According to DFT (r2SCAN), orthorhombic CaNb3O6 (Immm, orthorhombic) has a lattice constant a of 6.677 Å, a lattice constant b of 7.080 Å and a lattice constant c of 10.28 Å.